OH- and H-passivated Si(100)-2×1 (one of each per dimer, OH lining one side of the row and H the other), F atom (in F2Si; bonded to Si; one of 2 alike) of reacted SiF2 (turned into F2HOSi (with OH from the slab, on Si)), surface concentration Γ = 0.85 nm⁻² by HSE06 ΔSCF on r2SCAN+rVV10 geometries (remark: not checked against measurements; the surface is metastable, as it has a lower form; other products may be lower) => core-level F 1s binding-energy shift (relative to F bonded to Si in gaseous SiF2) -2.41 eV
amorphous Si3N4 with 4.3 F and 4.3 NH per nm², F atom (in F5W; bonded to W; one of 5 alike) of reacted WF6 (split into F5W (on N) and F (on Si)), coverage 0.86 per nm² by PBEsol ΔSCF on r2SCAN+rVV10 geometries (remark: not checked against measurements; one small patch, and a learned potential made the glass; the surface is metastable, as it has a lower form; other products may be lower; less sure, as electrons probably drifted into a level that the hole pulls down) => core-level F 1s binding-energy shift (relative to F bonded to W in gaseous WF6) -2.67 eV
bare W(110), F atom (in C4F3; bonded to C; one of 3 alike) of reacted hexafluorobutadiene (split into 3 × F (on W) and C4F3 (on W)), coverage 0.88 per nm² by PBEsol ΔSCF on r2SCAN+rVV10 geometries (remark: not checked against measurements; other products may be lower) => core-level F 1s binding-energy shift (relative to F bonded to C in gaseous C4F6, a mean over 6 such atoms, after adding the adsorbate-free surface's work function) -3.85 eV
amorphous Al2O3 with 7.2 OH groups/nm², F atom (in ClF; bonded to Cl) of reacted ClF3 (split into ClFO (with O from the slab, with no bond to the surface) and 2 × F (on Al)), surface concentration Γ = 0.90 nm⁻² by HSE06 ΔSCF on r2SCAN+rVV10 geometries (remark: not checked against measurements; one small patch, and a learned potential made the glass; the surface is metastable, as it has a lower form; other products may be lower; less sure, as electrons probably drifted into a level that the hole pulls down) => core-level F 1s binding-energy shift (relative to F bonded to Cl in gaseous ClF3, a mean over 3 such atoms) -2.26 eV
clean Co(0001), F atom (bonded to W, and to 2 Co of the surface) of intact adsorbed WF6, surface concentration Γ = 1.19 nm⁻² by PBEsol ΔSCF on r2SCAN+rVV10 geometries (remark: not checked against measurements; partly dissociated, with a bond stretched by over 18%) => core-level F 1s binding-energy shift (relative to F bonded to W in gaseous WF6, after adding the adsorbate-free surface's work function) -4.47 eV
fluorinated bixbyite In2O3(111) slab with 3.4 bridge-site F atoms per nm² of surface, F atom (in F5Mo; bonded to Mo, and to In of the surface; F-Mo 2.08 Å, F-surface In 2.12 Å) of reacted MoF6 (split into F5MoO (with O from the slab, on In) and F (on In)), surface concentration Γ = 0.56 nm⁻² by r2SCAN ΔSCF on r2SCAN+rVV10 geometries (remark: not checked against measurements; other products may be lower) => core-level F 1s binding-energy shift (relative to F bonded to Mo in gaseous MoF6) -2.77 eV, initial-state part of the F 1s shift (relative to F bonded to Mo in gaseous MoF6) -1.92 eV, final-state (screening) part of the F 1s shift (relative to F bonded to Mo in gaseous MoF6) -0.85 eV
hydrogen-terminated 4H-SiC(0001) with a single Si–H bond on every outermost Si atom, F atom (bonded to Si of the surface; one of 2 alike) of reacted ClF3 (split into ClF (with no bond to the surface) and 2 × F (on Si)), surface concentration Γ = 1.02 nm⁻² by PBEsol ΔSCF on r2SCAN+rVV10 geometries (remark: not checked against measurements; other products may be lower) => core-level F 1s binding-energy shift (relative to F bonded to Cl in gaseous ClF3, a mean over 3 such atoms) -2.46 eV
ZnO(10-10) (wurtzite), hydroxylated, with 3.0 terminal OH/nm², 3.0 bridging OH/nm² and 3.0 H2O/nm², F atom (in C5HF6O2; bonded to C; one of 6 alike) of reacted hexafluoroacetylacetone (enol) (split into C5HF6O2 (on Zn) and H (on O)), surface concentration Γ = 0.75 nm⁻² by HSE06 ΔSCF on r2SCAN+rVV10 geometries (remark: not checked against measurements; other products may be lower) => core-level F 1s binding-energy shift (relative to F bonded to C in gaseous Hhfac, a mean over 6 such atoms) -1.29 eV
bare Ge(100), with buckled dimers (p(2×2)), F atom (bonded to Ge of the surface; one of 2 alike) of the adsorbed product of the step WF5* → WF4* + F* (earlier: WF6 dissociates at its bond to F), coverage 0.78 per nm² by r2SCAN ΔSCF on r2SCAN+rVV10 geometries (remark: not checked against measurements; the product may have lower forms; less sure, as electrons probably drifted into a level that the hole pulls down) => core-level F 1s binding-energy shift (relative to F bonded to W in gaseous WF6) -4.87 eV, final-state (screening) part of the F 1s shift (relative to F bonded to W in gaseous WF6) -2.04 eV
bare Cu(111), F atom (bonded to Nb; F-Nb 1.89 Å; one of 4 alike) of intact adsorbed NbF5, coverage 1.14 per nm² by r2SCAN ΔSCF on r2SCAN+rVV10 geometries (remark: not checked against measurements) => core-level F 1s binding-energy shift (relative to F bonded to Nb in gaseous NbF5, a mean over 5 such atoms, after adding the adsorbate-free surface's work function) -3.47 eV, initial-state part of the F 1s shift (relative to F bonded to Nb in gaseous NbF5, a mean over 5 such atoms, after adding the adsorbate-free surface's work function) -0.50 eV, final-state (screening) part of the F 1s shift (relative to F bonded to Nb in gaseous NbF5, a mean over 5 such atoms, after adding the adsorbate-free surface's work function) -2.97 eV
bare (010) surface of NiSi (space group Pnma, b < a and b < c), F atom (in F2S; bonded to S; F-S 1.62 Å) of reacted SF4 (split into F2S (on Ni) and 2 × F (on Si)), surface concentration Γ = 0.89 nm⁻² by RPBE ΔSCF on r2SCAN+rVV10 geometries (remark: not checked against measurements; the thin slab distorts; the surface is metastable, as it has a lower form; other products may be lower) => core-level F 1s binding-energy shift (relative to F bonded to S in gaseous SF4, a mean over 4 such atoms, after adding the adsorbate-free surface's work function) -4.00 eV
gaseous sulfur tetrafluoride (SF4), F atom (bonded to S; F-S 1.66 Å; one of 2 alike), isolated gas-phase molecule by CCSD(T) with a fixed core hole on r2SCAN+rVV10 geometries => core-level F 1s binding-energy shift (relative to F bonded to H in gaseous HF) -1.50 eV
HfSiO4 (I4_1/amd, tetragonal), Si antisite on the Hf site adjacent to a F atom occupying an O lattice site (Si(Hf)–F(O)), charge +1, atom: F with 1 Si at 1.65 Å and 1 Hf at 2.44 Å, part of the defect by PBEsol ΔSCF on r2SCAN geometries (remark: such values missed their lab check, which had only other elements) => core-level F 1s binding-energy shift (relative to F on O's site at charge +1) -0.86 eV
bare Mo(110), F atom (bonded to C, and to Mo of the surface; F-C 1.45 Å, F-surface Mo 2.34 Å; one of 2 alike) of intact adsorbed hexafluorobutadiene, coverage 0.89 per nm² by r2SCAN ΔSCF on r2SCAN+rVV10 geometries (remark: not checked against measurements; at best metastable, as a reacted form is lower) => core-level F 1s binding-energy shift (relative to F bonded to C in gaseous C4F6, F-C 1.31 Å, after adding the adsorbate-free surface's work function) -4.28 eV, initial-state part of the F 1s shift (relative to F bonded to C in gaseous C4F6, F-C 1.31 Å, after adding the adsorbate-free surface's work function) -0.75 eV, final-state (screening) part of the F 1s shift (relative to F bonded to C in gaseous C4F6, F-C 1.31 Å, after adding the adsorbate-free surface's work function) -3.53 eV
(101) surface of α-cristobalite SiO2 with Si-CH3 groups at a coverage of 4.9 nm⁻², F atom (bonded to C of the surface) of reacted ClF3 (split into ClF (with no bond to the surface), CH3F (with CH3 from the slab, with no bond to the surface) and F (on Si)), surface concentration Γ = 0.61 nm⁻² by r2SCAN ΔSCF on r2SCAN+rVV10 geometries (remark: not checked against measurements; other products may be lower) => core-level F 1s binding-energy shift (relative to F bonded to Cl in gaseous ClF3, a mean over 3 such atoms) -1.72 eV, initial-state part of the F 1s shift (relative to F bonded to Cl in gaseous ClF3, a mean over 3 such atoms) -2.03 eV, final-state (screening) part of the F 1s shift (relative to F bonded to Cl in gaseous ClF3, a mean over 3 such atoms) 0.31 eV
hydroxylated m-ZrO2(-111) slab with 4.5 bridge-bonded OH per nm² of surface, F atom (bonded to B) of intact adsorbed BF3, surface concentration Γ = 0.75 nm⁻² by HSE06 ΔSCF on r2SCAN+rVV10 geometries (remark: not checked against measurements; a bond of the surface opens) => core-level F 1s binding-energy shift (relative to F bonded to B in gaseous BF3) -3.52 eV